First-principles data

Task: estimate the ωB97M-V/C-PCM//B3LYP-D4 result for the aqueous cleavage of the Ge-O bond of GeH2(GeH3)-OH (a cluster model of germanium) by HF with H3O⁺ (with 3 extra water molecules treated explicitly, 1 mol L⁻¹ preassembled etchant, via an associative pathway) (remark: this method missed its lab check).
Answer: reactant-complex free energy at 25 °C, referenced to the free reactants 7.8 kJ/mol and Gibbs free energy of the product complex relative to the separated reactants at 25 °C 7.0 kJ/mol

Q: What does LC-ωPBE-D3(BJ)/SMD//B3LYP-D4 give for NH3-assisted hydrolysis of the Ge–Ge bond in the germanium cluster model GeH(OH)2-GeH3 in aqueous solution (plus 3 explicit H2O, etchant conc. 1 M, proceeding associatively) (remark: this method missed its lab check)?
A: The reactant-complex free energy at 25 °C, referenced to the free reactants is 20.7 kJ/mol, the G_rel of the 1st intermediate (adduct, T = 25 °C, referenced to separated reactants) is 56.1 kJ/mol, the Gibbs free energy ΔG at 25 °C of the second transition state, in which the Ge–Ge bond breaks, referenced to infinitely separated reactants is 114.1 kJ/mol, the Gibbs free energy change at 25 °C from the separated reactants to the second intermediate, with the bond broken and a new group bonded to the central atom is 104.4 kJ/mol, the Gibbs free energy of TS3 (H transfer) relative to the separated reactants at 25 °C is 113.1 kJ/mol and the Gibbs free energy of the product complex relative to the separated reactants at 25 °C is 11.7 kJ/mol.

Task: estimate the ωB97M-V/C-PCM//B3LYP-D4 result for the aqueous cleavage of the Ge-O bond of Ge(OH)3-OSiH3 (a cluster model of SiGe's oxide) by HF (2 further explicit waters, etchant at 1 mol/L, associative path) (remark: this method missed its lab check).
Answer: reactant-complex free energy at 25 °C, referenced to the free reactants 30.0 kJ/mol, first transition-state free energy with respect to infinitely separated reactants (germanium–fluorine bond formation and hydrogen transfer, 25 °C) 37.3 kJ/mol, G_rel of the 1st intermediate (adduct, T = 25 °C, referenced to separated reactants) 34.9 kJ/mol, Gibbs free energy of the second intermediate (adduct) relative to the separated reactants at 25 °C 19.2 kJ/mol, free energy of the third transition state (Ge-O bond breaking) with respect to the isolated reactants at 25 °C 23.6 kJ/mol and Gibbs free energy of the product complex relative to the separated reactants at 25 °C 28.2 kJ/mol

Q: What does ωB97M-V/C-PCM//B3LYP-D4 give for aqueous H2O2–HCl oxidation of the Ge–H bond of GeH(SiH3)2–H as a molecular model of SiGe (3 more explicit waters, c(etchant) = 1 mol/L, etchant preassembled, oxidation in one step) (remark: this method missed its lab check)?
A: The reactant-complex free energy at 25 °C, referenced to the free reactants is 40.2 kJ/mol, the Gibbs free energy of the transition state (Ge–O and H–O formation, Ge–H and O–O cleavage) relative to the separated reactants at 25 °C is 131.8 kJ/mol and the Gibbs free energy of the product complex relative to the separated reactants at 25 °C is -369.0 kJ/mol.

Q: What does LC-ωPBE-D3(BJ)/SMD//B3LYP-D4 give for the wet-etch reaction in which liquid water breaks the Si-Si bond of silicon modeled as a SiF3-SiH2OH cluster (3 additional explicit water molecules, pure water, associative mechanism) (remark: this method missed its lab check)?
A: The reactant-complex free energy at 25 °C, referenced to the free reactants is 17.2 kJ/mol, the first transition-state free energy with respect to infinitely separated reactants (silicon–oxygen bond formation and hydrogen transfer, 25 °C) is 32.7 kJ/mol, the G_rel of the 1st intermediate (adduct, T = 25 °C, referenced to separated reactants) is 5.2 kJ/mol, the Gibbs free energy ΔG at 25 °C of the second transition state, in which the Si–Si bond breaks, referenced to infinitely separated reactants is 106.5 kJ/mol, the Gibbs free energy change at 25 °C from the separated reactants to the second intermediate, with the bond broken and a new group bonded to the central atom is 81.7 kJ/mol and the Gibbs free energy change at 25 °C from the separated reactants to the third transition state (2 H transfers) is 105.9 kJ/mol.

Q: What does ωB97M-V/C-PCM//B3LYP-D4 give for the breaking of the Sn-O bond in a cluster model of SnO, Sn(OH)-OSnOH, on reaction with HF in the aqueous phase (3 additional explicit water molecules, 1 M etchant, pathway in which the metal first binds the incoming group) (remark: this method missed its lab check; includes the metal's uptake of water; the metal may hold too few waters; forms with a further bridge, which can be much lower, were left out)?
A: The reactant-complex free energy at 25 °C, referenced to the free reactants is -98.3 kJ/mol, the Gibbs free energy of the first transition state (Sn-F bond formation) relative to the separated reactants at 25 °C is -91.9 kJ/mol, the ΔG of the intermediate vs. separated reactants (bond intact, new ligand other than H2O on the metal, 25 °C) is -129.6 kJ/mol and the Gibbs free energy of the product complex relative to the separated reactants at 25 °C is -102.2 kJ/mol.

Q: What does PBE0-D3(BJ)/SMD//B3LYP-D4 give for the aqueous cleavage of the Ge-O bond of Ge(GeH3)3-OGeH3 (a cluster model of germanium's native oxide) by H3PO4 (3 further explicit waters, etchant at 1 mol/L, associative path) (remark: this method missed its lab check)?
A: The reactant-complex free energy at 25 °C, referenced to the free reactants is 0.4 kJ/mol, the Gibbs free energy of the first transition state (Ge-O bond formation) relative to the separated reactants at 25 °C is 59.1 kJ/mol, the Gibbs free energy of the intermediate (adduct) relative to the separated reactants at 25 °C is 26.3 kJ/mol and the Gibbs free energy of the product complex relative to the separated reactants at 25 °C is -7.2 kJ/mol.

Task: estimate the ωB97M-V/C-PCM//B3LYP-D4 result for the aqueous cleavage of the Si-C bond of Si(OH)3-CH2SiH3 (a cluster model of SiC or SiCO) by HF with H3O⁺ (3 explicit H2O added, c(etchant) = 1 mol/L, etchant parts already associated, dissociative) (remark: this method missed its lab check).
Answer: reactant-complex free energy at 25 °C, referenced to the free reactants 12.6 kJ/mol

Q: What does PBE0-D3(BJ)/SMD//B3LYP-D4 give for the aqueous oxidation of the Si-H bond of Si(SiH3)3-H (a cluster model of silicon) by H2O2 (6 further explicit waters, etchant at 1 mol/L, one-step oxidation) (remark: this method missed its lab check)?
A: The reactant-complex free energy at 25 °C, referenced to the free reactants is 31.8 kJ/mol, the Gibbs free energy of the transition state (Si–O and H–O formation, Si–H and O–O cleavage) relative to the separated reactants at 25 °C is 131.4 kJ/mol and the Gibbs free energy of the product complex relative to the separated reactants at 25 °C is -371.1 kJ/mol.

Task: estimate the ωB97M-V/C-PCM//B3LYP-D4 result for aq. HO2⁻ oxidation of Si(SiH3)F2-SiH3 (Si-Si bond, Si cluster model) (6 additional explicit water molecules, 1 M etchant, stepwise oxidation) (remark: this method missed its lab check).
Answer: reactant-complex free energy at 25 °C, referenced to the free reactants 10.3 kJ/mol, G_rel of the 1st intermediate (adduct, T = 25 °C, referenced to separated reactants) 0.1 kJ/mol, free energy of the hydrogen-transfer transition state TS2 with respect to the isolated reactants at 25 °C 10.2 kJ/mol, Gibbs free energy of the second intermediate (adduct) relative to the separated reactants at 25 °C -46.0 kJ/mol, relative free energy of the third TS with respect to the separated reactants, Si-O forms, Si-Si breaks, O-O breaks and H transfers, 25 °C -14.4 kJ/mol and Gibbs free energy of the product complex relative to the separated reactants at 25 °C -600.2 kJ/mol

Q: What does LC-ωPBE-D3(BJ)/SMD//B3LYP-D4 give for the wet-etch step in which HF2⁻, with NH4⁺ present, breaks the Si-Si bond of SiF-Si at a corner of a ten-atom silicon cluster terminated by H (cluster model of the (111) Si face), in aqueous solution (with 3 extra water molecules treated explicitly, 1 mol L⁻¹ preassembled etchant, via an associative pathway) (remark: this method missed its lab check)?
A: The reactant-complex free energy at 25 °C, referenced to the free reactants is 24.1 kJ/mol, the first transition-state free energy with respect to infinitely separated reactants (silicon–fluorine bond formation and hydrogen transfer, 25 °C) is 60.7 kJ/mol, the G_rel of the 1st intermediate (adduct, T = 25 °C, referenced to separated reactants) is 45.1 kJ/mol, the Gibbs free energy change at 25 °C from the separated reactants to the second intermediate, with the bond broken and a new group bonded to the central atom is 98.4 kJ/mol, the Gibbs free energy change at 25 °C from the separated reactants to the third transition state (2 H transfers) is 98.4 kJ/mol and the Gibbs free energy of the product complex relative to the separated reactants at 25 °C is -63.3 kJ/mol.

Task: estimate the ωB97M-V/SMD//B3LYP-D4 result for NH3-assisted hydrolysis of the Si–N bond in the silicon nitride cluster model Si(NH2)F2-N(SiH3)2 in aqueous solution (plus 3 explicit H2O, etchant conc. 1 M, proceeding associatively) (remark: this method missed its lab check).
Answer: reactant-complex free energy at 25 °C, referenced to the free reactants 31.7 kJ/mol, Gibbs free energy of the first transition state (Si-O bond formation) relative to the separated reactants at 25 °C 34.5 kJ/mol, G_rel of the 1st intermediate (adduct, T = 25 °C, referenced to separated reactants) 30.6 kJ/mol, Gibbs free energy of the second intermediate (adduct) relative to the separated reactants at 25 °C -17.7 kJ/mol, Gibbs free energy of TS3 (H transfer) relative to the separated reactants at 25 °C -7.6 kJ/mol and ΔG(INT3, adduct) vs. separated reactants at 25 °C -18.2 kJ/mol